formula	symmetry	case	expt.	theory	remark	result
germanium(IV) selenide	P4_2/nmc	-	GeSe2 (amorphous): optical gap 2.2 eV (optical absorption)	HSE06+D3(BJ)	-	calculated bandgap energy 1.12 eV
TaNbRu2Co2Pt2	Pmmm	2 + 2 superlattice	-	OFR2	-	density of electronic states g(E) within roughly 0.4 eV on either side of the Fermi level 0.760 states/eV per atom
Mg3Cd3Se2Te4	Cm	-	-	r2SCAN meta-GGA	-	formation energy per atom -0.91 eV/atom
AgAu	P4/nmm	2 + 2 superlattice	-	r2SCAN meta-GGA	-	calculated density 14.36 g/cc
Li2LaYCu4P4	P-3m1	2 + 2 superlattice	-	HSE06 hybrid DFT	doubtful: it includes the strain energy of another functional's geometry	formation energy per atom -0.93 eV/atom
Nb3Ta2Mo2	R-3m	-	-	HSE06 hybrid DFT	-	cell volume per atom 17.1 Å³ per atom
Ta3Al	Cmcm	-	-	optB86b-vdW	-	cell volume per atom 17.3 Å³ per atom
Ti4Ni3Pt3	Amm2	1 + 1 superlattice	-	r2SCAN meta-GGA	-	calculated density 11.08 g/cc; mean distance to the closest neighbouring atom 2.534 angstrom; lattice constant a 4.426 angstrom; unit-cell edge length b 13.88 angstrom; lattice parameter c 4.649 angstrom; average bond length from Pt to its 12 closest atoms 2.727 angstrom
ordered LiAuSe0.5S0.5	Amm2	1 + 1 superlattice	-	WC	doubtful: it includes the strain energy of another functional's geometry	formation energy per atom -0.59 eV/atom
Mn2CoRhZn4	P4/mmm	1 + 1 superlattice	-	HSEsol	-	density of electronic states g(E) within roughly 0.4 eV on either side of the Fermi level 0.283 states/eV per atom; spin polarization near the Fermi level -23.81 %; largest on-site spin moment 4.205 μB
delafossite AgScO2	R-3m	-	-	DFT-LDA	-	effective mass of electrons 0.58 m₀
Fe2PtPdSiGe	P4mm	2 + 2 superlattice	-	GGA-PBEsol	-	density of electronic states g(E) within roughly 0.4 eV on either side of the Fermi level 0.689 states/eV per atom; spin polarization near the Fermi level -67.03 %; largest on-site spin moment 1.925 μB; spin-orbit-induced magnetic anisotropy energy (positive for an easy axis) 0.241 meV atom⁻¹; Ku 2.924 MJ/m³; orbital contribution to the magnetic moment of the most magnetic element 0.047 μB